With HSE12, we obtain for the (001) surface of Fe4Ga4Y3 in I-43m (slab thickness = 10.9 Å) a theoretical band-gap energy of 0.00 eV.

Calculations on AuSiY in Cmc21 with LDA yield a theoretical band-gap energy of 0.00 eV.

Calculations on a (11-20)-oriented slab of Al3CuNi (~8 Å thick, outermost Al replaced by In) with HSE06 yield a theoretical band-gap energy of 0.00 eV.

With DD-r²SCANH, we obtain for Al4BaCaO8 in Pm a theoretical band-gap energy of 7.35 eV.

With PBEsol+DMFT, we obtain for a (100)-oriented slab of AgTiZr (~9 Å thick, outermost Ag replaced by Li) a theoretical band-gap energy of 0.00 eV.

With HSE06, we obtain for the (110) surface of Hf2RuZn in P4/mmm (slab thickness = 6.8 Å) a theoretical band-gap energy of 0.00 eV.

With HSE06, we obtain for germanium monoxide (GeO) in Imm2 a theoretical band-gap energy of 3.19 eV.

With HSE06, we obtain for the (110) surface of In4MgSr5 in P4/mmm (slab thickness = 8.6 Å) a theoretical band-gap energy of 0.00 eV.

Calculations on the (010) surface of Hg3Zn2Te5 in Imm2 (11.2 Å film) with HSE12s yield a theoretical band-gap energy of 1.59 eV.

Calculations on LiN3Zr2 in P-3m1 with TASK yield a theoretical band-gap energy of 2.57 eV.

With r²SCAN, we obtain for the (11-20) surface of Co2NiSi5V in P3m1 (slab thickness = 7.5 Å) a theoretical band-gap energy of 0.00 eV.

Calculations on a (001)-oriented slab of Mg3PdPt (~9 Å slab cut parallel to {110} of the tetragonal parent structure, with Li occupying the outermost Mg sites) with HSE06 yield a theoretical band-gap energy of 0.00 eV.

Calculations on a (0001)-oriented slab of Ni6Sc2Si (roughly 11 angstroms thick, using the ordered phase's crystallographic axes) with rev-vdW-DF2 yield a theoretical band-gap energy of 0.00 eV.

With HSE12s, we obtain for a (110)-oriented slab of Ag3Cu (slab thickness ca. 8 Å, Miller indices {100} in the underlying cubic lattice, Au substitution at the outermost Ag positions) a theoretical band-gap energy of 0.00 eV.

With r²SCAN+SOC, we obtain for InMgRhZr in F-43m a theoretical band-gap energy of 0.55 eV.

Calculations on Cd4Hg2MgTe8Zn in P1 with GW (G₀W₀@PBEsol) yield a theoretical band-gap energy of 1.01 eV.

Calculations on MnS4Sn in P2/m with rVV10 yield a theoretical band-gap energy of 0.00 eV.

Calculations on the (100) surface of SSe4Sr5 in I4/mmm (slab thickness = 8.7 Å) with HSE06 yield a theoretical band-gap energy of 2.72 eV.

Calculations on CsCu2Na2P2Rb in Pm with r²SCAN yield a theoretical band-gap energy of 0.90 eV.

With HSE06, we obtain for the (001) surface of PdAu6In2 in C2/m (8.0 Å film) a theoretical band-gap energy of 0.00 eV.

Calculations on the (0001) surface of Co3Fe2 in R-3m (slab thickness = 4.0 Å) with HSE06 yield a theoretical band-gap energy of 0.00 eV.

Calculations on the (110) surface of Zr8N2O3 in C2/m (16.4 Å film) with HSE03 yield a theoretical band-gap energy of 0.00 eV.

Calculations on the (100) surface of Co5IrNi in I4mm (slab thickness = 3.8 Å) with HSE06 yield a theoretical band-gap energy of 0.00 eV.

Calculations on the (010) surface of Hg2MgTe3 in Cc (slab thickness = 6.9 Å) with PBEsol yield a theoretical band-gap energy of 1.19 eV.